Calculated properties

BaCdOTe in P63mc was studied in PBEsol, with the gap widened to HSE06's, where its electronic permittivity with the gap widened to HSE06's equals 5.6 and its static permittivity with the gap widened to HSE06's equals 13.1.

Within r2SCAN+U, CuCrSbO6 in P42nm is found to have a volume of 10.2 Å³/atom.

Ag2ZnSiS4 in I-42m (temperature: 300) was studied in Boltzmann equation in PET-MAD, on a structure that the potential relaxed and DFT didn't, where its share of the lattice thermal conductivity that is tunnelling between modes at 300 K by the Boltzmann equation in a learned potential equals 17.22 %, its share of the heat-carrying phonons' scattering that is by four-phonon collisions at 300 K by the Boltzmann equation in a learned potential equals 25.4 %, its free path beyond which half of the heat is carried at 300 K by the Boltzmann equation in a learned potential equals 6.6 nm, its lattice thermal conductivity along a at 300 K by the Boltzmann equation in a learned potential equals 1.09 W/(m K), its lattice thermal conductivity along b at 300 K by the Boltzmann equation in a learned potential equals 1.09 W/(m K) and its lattice thermal conductivity along c at 300 K by the Boltzmann equation in a learned potential equals 0.77 W/(m K).

MgBeSe2 in I-42d was studied in HSE06, where its lattice thermal conductivity along a at 300 K by the Boltzmann equation in HSE06 equals 20.08 W/(m K), its lattice thermal conductivity along b at 300 K by the Boltzmann equation in HSE06 equals 20.08 W/(m K), its lattice thermal conductivity along c at 300 K by the Boltzmann equation in HSE06 equals 17.30 W/(m K), its free path beyond which half of the heat is carried at 300 K by the Boltzmann equation in HSE06 equals 123.1 nm, its mean lattice thermal conductivity with one isotope of each element at 300 K by the Boltzmann equation in HSE06 equals 21.10 W/(m K) and its share of the heat-carrying phonons' scattering that is by four-phonon collisions at 300 K by the Boltzmann equation in HSE06 equals 7.0 %.

monoclinic Ca2Ge3O8 in No. 12 (temperature: 300, mass of: Ge, mass: 54.9) was studied in Boltzmann equation in PET-OMat, on a structure that the potential relaxed and DFT didn't, with Ge's mass set to 54.9, where its share of the lattice thermal conductivity that is tunnelling between modes at 300 K by the Boltzmann equation in a learned potential, with one element's mass changed equals 11.00 %, its share of the heat-carrying phonons' scattering that is by four-phonon collisions at 300 K by the Boltzmann equation in a learned potential, with one element's mass changed equals 7.0 %, its free path beyond which half of the heat is carried at 300 K by the Boltzmann equation in a learned potential, with one element's mass changed equals 20.4 nm, its lattice thermal conductivity along a at 300 K by the Boltzmann equation in a learned potential, with one element's mass changed equals 5.12 W/(m K), its lattice thermal conductivity along b at 300 K by the Boltzmann equation in a learned potential, with one element's mass changed equals 4.30 W/(m K) and its lattice thermal conductivity along c at 300 K by the Boltzmann equation in a learned potential, with one element's mass changed equals 6.58 W/(m K).

A (0 1 0)-oriented surface of triclinic In(SeO3)(OH) in No. 2 was studied in r2SCAN, where its surface energy equals 0.27 J/m2.

chalcopyrite MgSnAs2 (temperature: 300, mass of: Mg, mass: 9.0) was studied in Boltzmann equation in r2SCAN, with Mg's mass set to 9, where its mean lattice thermal conductivity at 300 K by the Boltzmann equation in r2SCAN, with one element's mass changed equals 14.07 W/(m K), its lattice thermal conductivity in its best direction at 300 K by the Boltzmann equation in r2SCAN, with one element's mass changed equals 14.49 W/(m K), its lattice thermal conductivity in its worst direction at 300 K by the Boltzmann equation in r2SCAN, with one element's mass changed equals 13.86 W/(m K), its ratio of the best direction's lattice thermal conductivity to the worst's at 300 K by the Boltzmann equation in r2SCAN, with one element's mass changed equals 1.04, its mean lattice thermal conductivity with one isotope of each element at 300 K by the Boltzmann equation in r2SCAN, with one element's mass changed equals 14.46 W/(m K) and its mean width of the phonons, as a share of their frequency, at 300 K by the Boltzmann equation in r2SCAN, with one element's mass changed equals 0.50 %.

tetragonal Zn2PbSiAs4 in No. 82 was studied in HSE06, where its theoretical least direct gap equals 0.68 eV.

Within r2SCAN, B20 ruthenium monosilicide is found to have an electronic permittivity by r2SCAN of 34.87.

monoclinic Mg3Hg2Se5 in No. 5 was studied in r2SCANh, of the electrons alone, at long wavelengths, where its birefringence equals 0.026 and its refractive index equals 2.381.

rhombohedral Sb4Te2S in No. 166 was studied in r2SCAN+rVV10 (remark: without spin-orbit coupling), where its theoretical band gap equals 0.00 eV.

Within the Boltzmann equation for a metal (r2SCAN, scaled by Ziman's formula, with PBEsol's spin-orbit correction), cubic Zr7Te in No. 225 is found to have a phonon-limited resistivity at 77 K by Ziman's formula of 8.69 μΩ cm.